Computed values

La2AlNiO6 (space group C2/m) / r²SCAN+rVV10 / largest single-site spin moment (m_max) 0.901 Bohr magnetons
ZrVBr6 (space group P-31m), at 4.5 GPa / LDA+U / largest single-site spin moment (m_max) 2.482 Bohr magnetons